With DFT (PBE), we obtain for PrMnCo (space group Ima2) ((001)-plane biaxial strain: -1.2%) an a of 5.275 angstrom, a b-axis lattice constant of 7.258 angstrom, a length of lattice vector c of 4.933 angstrom, a crystal density of 8.959 g cm⁻³, an average nearest-neighbour interatomic distance of 2.644 angstrom and a minimum first-shell coordination distance d_min of Mn of 2.465 angstrom.
When unstrained SnF2 (C2/c) is measured, the density is 4.85 g/cm³ (293 K). Calculations on tetragonal stannous fluoride (+1.5% [001] uniaxial strain) with DFT (PBEsol) yield an a of 5.031 angstrom, a length of lattice vector c of 8.305 angstrom, a crystal density of 4.951 g cm⁻³, an average nearest-neighbour interatomic distance of 2.124 angstrom, a minimum first-shell coordination distance d_min of F of 2.124 angstrom and a first-shell F bond distance (max.) of 2.319 angstrom.
With r2SCAN meta-GGA, we obtain for FeNiP2I2 (space group Pm) (at a pressure of 6 GPa) (remark: doubtful: two programs disagree under PBEsol) an a of 5.288 angstrom and an average nearest-neighbor distance at the 4-coordinate I site of 2.734 angstrom.
With DFT (PBEsol), we obtain for CaCdZnSb2 (space group P3m1) ((0001)-plane biaxial strain: +1%) an a of 4.567 angstrom, a length of lattice vector c of 7.374 angstrom, a crystal density of 5.751 g cm⁻³, an average nearest-neighbour interatomic distance of 2.866 angstrom, a minimum first-shell coordination distance d_min of Ca of 3.191 angstrom and a first-shell Ca bond distance (max.) of 3.204 angstrom.